Rb$_{2}$CoO$_{3}$ (Cmce) was studied in r2SCAN+U, where its net moment equals 0.00 μB/atom. Within r2SCAN, Mn2Co4Sn2C (I4/mmm) is found to have a net moment of 0.00 μB/atom. K$_{2}$Mn(SO$_{4}$)F$_{3}$ (Pbcn) was studied in r2SCAN+U, where its net moment equals 0.00 μB/atom. Within r2SCAN, MnPdAs$_{2}$ (Pmn2$_{1}$) is found to have a net moment of 0.89 μB/atom. V$_{2}$Br$_{3}$Cl$_{3}$ (P1) was studied in r2SCAN+U+rVV10, where its net moment equals 0.00 μB/atom. Within r2SCAN+U+rVV10, CrXeF$_{6}$ (P2$_{1}$/c) is found to have a net moment of 0.00 μB/atom. Within r2SCAN+U+rVV10, CsCd$_{2}$VCl$_{8}$ (P$\bar{1}$) is found to have a net moment of 0.00 μB/atom. Mn2Co3Ga (Cmmm) was studied in r2SCAN, where its net moment equals 0.00 μB/atom. YAg$_{6}$F$_{12}$ (R$\bar{3}$) was studied in r2SCAN, where its net moment equals 0.16 μB/atom. Within r2SCAN, La$_{6}$Co$_{2}$Bi (Immm) is found to have a net moment of 0.00 μB/atom. Within r2SCAN+rVV10, monoclinic I6 Pu1 Sr1 (C2/c) is found to have a net moment of 0.00 μB/atom. Within r2SCAN, LaRhPtSb$_{2}$ (P4/nmm) is found to have a net moment of 0.00 μB/atom. Co$_{5}$Rh$_{2}$ (C2/c) was studied in r2SCAN, where its net moment equals 1.60 μB/atom. Within r2SCAN+rVV10, PbYb$_{2}$S$_{4}$ (Pnma) is found to have a net moment of 0.12 μB/atom. Within r2SCAN, CaCo$_{4}$Sn$_{6}$ (I$\bar{4}$2m) is found to have a net moment of 0.00 μB/atom. Within r2SCAN, Ac$_{3}$Cu$_{2}$GaO$_{9}$ (P$\bar{3}$m1) is found to have a net moment of 0.00 μB/atom.